Computed values

crystal	space group	system	method	remark	result
amorphous InGaZnO4 (cooled at 270 K/ps)	-	Ga atom (bonded to 4 O; 3.55 Å from the defect) at an O vacancy (charge 0; the missing O was bonded to 2 In, 1 Ga and 1 Zn; nearest metals Zn at 1.8 Å, In at 1.9 Å, In at 2.7 Å, Ga at 3.3 Å and Ga at 3.5 Å)	r2SCAN meta-GGA	such values missed their lab check; a learned potential made the glass; includes a lasting rearrangement of the glass	quadrupole coupling C_Q of ⁷¹Ga -8.9 MHz; field-gradient asymmetry η 0.62
quartz (SiO2)	#154	Si self-interstitial (Si_i), most stable geometry for each charge state	DD-r²SCAN	a doubtful state; depends on the cell's size; not checked against measurements	pressure coefficient of the transition level's height above the valence band (+2/+1) 112 meV/GPa; pressure coefficient of the transition level's depth below the conduction band (+2/+1) 17 meV/GPa